Computed values

When a boron antisite on the nitrogen site (B_N) in c-BN (charge +3, spin 1/2, about C1 symmetry, nucleus: B with 3 N at 1.48 to 1.60 Å and 1 B at 1.67 Å, 1.67 Å from the atom with the most spin) is calculated with PBEsol on HSE06 geometries (remark: this charge is never the stable one; the sign means little, as η is near 1), the ¹¹B quadrupolar coupling constant CQ is 1.59 MHz.